Simulation summary

Formula  Space group  Case  Theory  Remark  Result
Sr3ZnAl3Si2  P-62m  -  revTPSS  doubtful  mean density of states in a window of roughly ±0.2 eV centred on EF 0.420 states/eV per atom
SrAg2P2  I4/mmm  -  DFT (PBEsol)  -  formation enthalpy -0.48 eV per atom
SrV2O6  C2/m  +0.8% biaxial strain in the (010) plane  r2SCAN meta-GGA  -  cell parameter a 9.370 Å; unit-cell parameter b 3.626 Å; c-axis lattice parameter 7.455 Å; density ρ 3.968 g/cm^3; average nearest-neighbor distance ⟨dNN⟩ 1.802 Å; d_min(Sr–first shell) 2.475 Å
TaNbSi  Fmmm  -  HSE06 hybrid DFT  -  lowest zone-center optical phonon frequency (negative if imaginary) 114.6 1/cm
Ag8Al  I4/mmm  +1.5% biaxial strain in the (110) plane  GFN1-xTB (tight binding)  -  E(ε) − E(0) 0.879 meV per atom; ⟨σ∥⟩ (tension positive) 0.601 GPa
Ga4PAs2Bi  Amm2  -  r2SCAN+rVV10  -  volume per atom 24.0 Å3/atom
InAl3As2Sb2  R3m  +3% biaxial strain in the (0001) plane  PET-OMAD-S (machine-learned potential)  -  E(ε) − E(0) 17.00 meV per atom; ⟨σ∥⟩ (tension positive) 3.177 GPa
ordered In0.25Ga0.25Al0.5Sb0.5As0.5  Cm  +2.4% uniaxial strain along [010]  r2SCAN meta-GGA  -  lowest zone-center optical phonon frequency (negative if imaginary) 43.59 1/cm
ordered Cs0.5Rb0.5CdBi  P4mm  -  r2SCAN+SOC  -  volume per atom 38.5 Å3/atom
Ca2AuCuP2  P-6m2  -  DFT-LDA  -  mean density of states in a window of roughly ±0.2 eV centred on EF 0.216 states/eV per atom
Sr2LuBiO6  Fm-3m  -  OFR2  -  electron effective mass 0.29 m₀
LiNi2P2  I4/mmm  -  r2SCAN meta-GGA  without LO-TO splitting  highest-frequency Γ mode without LO–TO splitting 488 1/cm